Calculated properties

| crystal | space group | case | theory | result |
|---|---|---|---|---|
| RhTi2S4 | C2/m | (110) facet, 9.7 Å thick | r2SCAN-L | density of states within about 0.2 eV of the Fermi level 0.486 states/eV per atom |
| Sn2Te5 | C2/m | (010) facet, 10.7 Å thick | r²SCAN | mean distance to the nearest neighbour 2.860 Å; distance between the film's outermost nuclei 8.883 Å; shortest distance between two atoms 2.804 Å |
| GaIrYLa | - | (010) slab, with a thickness of about 10 Å, orientation given in the ordered crystal's own axes | GGA-PBEsol | density of states within about 0.2 eV of the Fermi level 0.828 states/eV per atom |
| AgCuCs4As2 | C2/m | - | GGA-PBEsol | volume 34.3 Å³/atom |